First-principles data

Crystal, Space group, System, Theory, Remark, Principal component of A(¹⁷O) with the smallest absolute value [MHz], Intermediate-magnitude principal value of the ¹⁷O hyperfine tensor [MHz], Largest-magnitude principal value of the ¹⁷O hyperfine tensor [MHz], Core-polarization contribution to the ¹⁷O isotropic hyperfine coupling constant [MHz]
θ-Al2O3, "C2/m, no. 12", "V(Al), charge +1, spin 1, on the Al site with 4 O at a mean 1.77 Å, about C1 symmetry, nucleus: O with 3 Al at 1.76 to 1.84 Å, 7.72 Å from the atom with the most spin", DFT-HSE06, the state is in doubt, -0.98, -1.02, -6.93, 1.36
α-quartz SiO2, P3221, "interstitial Si, charge +3, spin 1/2, about C1 symmetry, nucleus: O with 2 Si at 1.60 to 1.64 Å, 3.02 Å from the atom with the most spin", DFT-HSE06, this charge is never the stable one, -23.6, -23.8, -35.8, 2.62
monoclinic HfO2, -, "H(i)-Si(Hf) complex, charge 0, spin 1/2, about C1 symmetry, nucleus: O with 3 Hf at 2.10 to 2.18 Å, 2.55 Å from the atom with the most spin", DFT-HSE06, this charge is never the stable one, -19.0, -19.1, -34.3, 3.67